With TASK, we obtain for hexagonal TeO$_{3}$ [P6$_{3}$22] a median of the optical transition energies of 9.570 eV. Calculations on tetragonal ordered Pt$_{2}$Ge$_{0.5}$Si$_{0.5}$ [P4/mmm] with PET-OMat-S (machine-learned potential) (remark: without LO-TO splitting) yield a highest phonon wavenumber at q = 0 (without LO–TO splitting) of 372 cm-1. With r2SCAN, we obtain for MgMnMo2O8 [P2] (+1% biaxial strain in the (010) plane, other dimensions held) a magnetic moment per atom of 0.4 μB/atom. Calculations on tetragonal Ni$_{2}$PtCo [I-4m2] with PET-OMat-S (machine-learned potential) yield a bulk modulus K of 181 GPa.